[LDA] hexagonal Sc6NiTe2 in P-62m, uniaxial strain ∥ [11-20]: -2.4%: volume = 20 Å³ per atom
[PBE] cubic Co3Te4 in Fd-3m, (001) plane strained biaxially by +3%, remaining dimensions unchanged: mean distance to the nearest neighbour = 2.520 Å, shortest distance from Te to its first shell of neighbours = 2.493 Å, longest distance from Te to its first shell of neighbours = 2.612 Å
[CHGNet 0.3.0 (machine-learned potential)] monoclinic Ti3SeS2 in Cm, uniaxial strain ∥ [100]: -1.6%: energy relative to the unstrained cell = 1.074 meV/atom, uniaxial stress, positive in tension = -1.442 GPa
[PBEsol] orthorhombic Au3Ag3Sn2 in Pmm2, cell parameters taken from Ni3Ag3Sn2: mean distance to the nearest neighbour = 2.745 Å, mean distance from the Au site to its 12 nearest neighbours = 2.785 Å
[PBE] matlockite PbFCl, at p = 2 GPa: electron effective mass = 0.41 electron masses
[PBEsol] tetragonal La2ScVO6 in P4/mmm, cell parameters taken from La2ScAlO6: magnetic moment = 0.2 μB per atom
[LDA] monoclinic ordered ScTa0.5Nb0.5O4 in P2, +2.25% shear deformation between [010] and [100] (remark: doubtful): hole mass (harmonic mean over directions) = 2.992 m_e
[MACE-MPA-0 (machine-learned potential)] monoclinic ScYO3 in Cm: formation energy = -3.6 eV per atom